crystal & space group & functional & permittivity at 633 nm (ε1) & permittivity at 633 nm (ε2) \\
\hline
YMgGa₃ & Cmcm & r2SCAN meta-GGA & 4.7 & 20 \\
YZnSi & P6₃/mmc & r2SCAN meta-GGA & 7.3 & 17 \\
Pd₈AuGe₂ & Immm & r2SCAN meta-GGA & -10 & 19 \\
Sr₂IrInN & P4/mmm & r2SCAN meta-GGA & -13 & 8.4 \\
Sr₂Ni₃ZnAs₄ & P4̄m2 & r2SCAN meta-GGA & 0.11 & 5.8 \\
U₂IrC₂ & I4/mmm & r2SCAN meta-GGA & 2.6 & 21 \\
GdNi₇O₁₂ & Im3̄ & r2SCAN+U & 1.4 & 6.3 \\
Co2ZrGe & Fm-3m & r2SCAN meta-GGA & 28 & 12 \\